Calculated properties

Q: What does DFT (r2SCAN) give for spinel cadmium aluminum oxide (+1.5% shear strain between [110] and [001])?
A: The lowest zone-center optical phonon frequency (negative if imaginary) is 140.7 cm^-1, the mean clamped-ion dielectric constant is 3.442 and the directionally averaged long-wavelength refractive index is 1.855.

Task: estimate the DFT (PBEsol) result for Ga6PAs4Sb (P3m1).
Answer: lowest zone-center optical phonon frequency (negative if imaginary) 33.60 cm^-1, average lattice thermal conductivity at 300 K 18.91 W/mK, basal-plane (⊥ c) lattice thermal conductivity at T = 300 K 22.16 W/mK and directionally averaged lattice thermal conductivity at 300 K without isotope scattering 19.26 W/mK

Q: What does PET-OMat-S (machine-learned potential) give for CdCN2 (cadmium carbodiimide) (R-3m) (+1.5% shear strain between [0001] and [11-20])?
A: The lowest zone-center optical phonon frequency (negative if imaginary) is 173.9 cm^-1.

Q: What does DFT (PBEsol) give for AgInSeTe (R3m)?
A: The lowest zone-center optical phonon frequency (negative if imaginary) is 26.14 cm^-1.

Q: What does SG4 give for AlLu2ScO6 (C2/m)?
A: The lowest zone-center optical phonon frequency (negative if imaginary) is -64.30 cm^-1.

Task: estimate the DFT (r2SCAN) result for KAgC2 (P4/mmm).
Answer: lowest zone-center optical phonon frequency (negative if imaginary) 64.02 cm^-1

Task: estimate the DFT (r2SCAN) result for Rh10ScZr (C2/m) (-0.75% uniaxial strain along [100]).
Answer: lowest zone-center optical phonon frequency (negative if imaginary) 90.12 cm^-1

Task: estimate the DFT (r2SCAN) result for Zn3SSeTe (Cm) (+1.12% shear strain between [001] and [010]).
Answer: lowest zone-center optical phonon frequency (negative if imaginary) 63.26 cm^-1, mean clamped-ion dielectric constant 6.636 and directionally averaged long-wavelength refractive index 2.576

Q: What does DFT-LDA give for Ge2BiSbTe5 (R3m)?
A: The lowest zone-center optical phonon frequency (negative if imaginary) is 28.60 cm^-1.

Q: What does Stillinger-Weber (force field) give for Zn3Cd3S2Te4 (Cm) (+1.5% biaxial strain in the (001) plane)?
A: The lowest zone-center optical phonon frequency (negative if imaginary) is 51.86 cm^-1.

Q: What does hybrid DFT (HSE06) give for Al3CoRh2Ti3 (P-62m)?
A: The lowest zone-center optical phonon frequency (negative if imaginary) is 122.9 cm^-1.

Q: What does DFT (r2SCAN) give for Ba2LaBiO6 (R-3)?
A: The lowest zone-center optical phonon frequency (negative if imaginary) is 31.34 cm^-1, the mean clamped-ion dielectric constant is 4.445, the directionally averaged long-wavelength refractive index is 2.108 and the optical birefringence (extraordinary minus ordinary) is -0.034.

Q: What does DFT (PBEsol) give for Pb4SnS4Se (R-3m)?
A: The lowest zone-center optical phonon frequency (negative if imaginary) is 30.47 cm^-1.

Task: estimate the DFT (PBEsol) result for B7N5P2 (I-4m2) (at 10 GPa).
Answer: lowest zone-center optical phonon frequency (negative if imaginary) 215.0 cm^-1, average lattice thermal conductivity at 300 K 233.8 W/mK, basal-plane (⊥ c) lattice thermal conductivity at T = 300 K 283.7 W/mK and directionally averaged lattice thermal conductivity at 300 K without isotope scattering 264.9 W/mK

Task: estimate the hybrid DFT (HSE06) result for Ta4N3 (I4/mmm).
Answer: lowest zone-center optical phonon frequency (negative if imaginary) 94.59 cm^-1

Q: What does DFT (PBEsol) give for RuTi3 (Pm-3n)?
A: The lowest zone-center optical phonon frequency (negative if imaginary) is 76.88 cm^-1.

Q: What does DFT (r2SCAN) give for RbTlSe (R3m) (on the lattice of RbTlS)?
A: The lowest zone-center optical phonon frequency (negative if imaginary) is 70.73 cm^-1, the mean clamped-ion dielectric constant is 5.646 and the directionally averaged long-wavelength refractive index is 2.376.

Task: estimate the PET-OMat-S (machine-learned potential) result for Fe5MnP (P4/mmm).
Answer: lowest zone-center optical phonon frequency (negative if imaginary) 54.69 cm^-1

Q: What does DFT (PBEsol) give for Na2Se (disodium selenide) (Fdd2)?
A: The lowest zone-center optical phonon frequency (negative if imaginary) is 21.81 cm^-1, the mean clamped-ion dielectric constant is 4.402 and the directionally averaged long-wavelength refractive index is 2.098.

Q: What does hybrid DFT (HSE06) give for HgIn2SeTe3 (P1)?
A: The lowest zone-center optical phonon frequency (negative if imaginary) is 38.60 cm^-1.

Task: estimate the rVV10 result for InSiTe3 (C2/m).
Answer: lowest zone-center optical phonon frequency (negative if imaginary) 31.22 cm^-1

Task: estimate the rVV10 result for ScSbSe3 (P21/m) (-1% uniaxial strain along [100]).
Answer: lowest zone-center optical phonon frequency (negative if imaginary) 48.62 cm^-1

Task: estimate the DFT (r2SCAN) result for K4OBr2 (I4/mmm).
Answer: lowest zone-center optical phonon frequency (negative if imaginary) 49.85 cm^-1

Task: estimate the PET-MAD-S 1.6 (machine-learned potential) result for Cs5F4Cl (C2/m).
Answer: lowest zone-center optical phonon frequency (negative if imaginary) 38.22 cm^-1

Task: estimate the DFT (PBEsol) result for ZnCd4Se5 (R3m).
Answer: lowest zone-center optical phonon frequency (negative if imaginary) 24.69 cm^-1, average lattice thermal conductivity at 300 K 5.088 W/mK, basal-plane (⊥ c) lattice thermal conductivity at T = 300 K 5.108 W/mK and directionally averaged lattice thermal conductivity at 300 K without isotope scattering 5.183 W/mK

Q: What does PET-OMat-S (machine-learned potential) give for SnGe4C7 (P3m1)?
A: The lowest zone-center optical phonon frequency (negative if imaginary) is -27.02 cm^-1.

Task: estimate the SevenNet-0 (machine-learned potential) result for C15 Ir2La.
Answer: lowest zone-center optical phonon frequency (negative if imaginary) 42.23 cm^-1

Q: What does DFT (PBEsol) give for MoSrF6 (I4/m)?
A: The lowest zone-center optical phonon frequency (negative if imaginary) is 23.94 cm^-1.

Task: estimate the PET-OMat-S (machine-learned potential) result for HgAl2SeTe3 (P1).
Answer: lowest zone-center optical phonon frequency (negative if imaginary) 37.96 cm^-1

Task: estimate the DFT (r2SCAN) result for ordered In0.8Ga0.2As (I-4) (on the lattice of In4GaP5).
Answer: lowest zone-center optical phonon frequency (negative if imaginary) 59.69 cm^-1

Q: What does hybrid DFT (HSE06) give for Al3Pd2Sr (P6/mmm) (on the lattice of SrCu2Al3)?
A: The lowest zone-center optical phonon frequency (negative if imaginary) is 100.2 cm^-1.

Task: estimate the hybrid DFT (HSE06) result for Al3CuNi2 (Cmmm).
Answer: lowest zone-center optical phonon frequency (negative if imaginary) 78.03 cm^-1